Simulation summary

DD-PBE0 run on InAl5P2As4 (#156), -1.5% equibiaxial strain in (0001) finished: onset of strong absorption (10 per μm) = 3.153 eV, reflectance at 589 nm = 27.61 %, refractive index at 589 nm = 3.213, extinction coefficient at 589 nm = 0.074, refractive index at 193 nm = 1.651, extinction coefficient at 193 nm = 2.886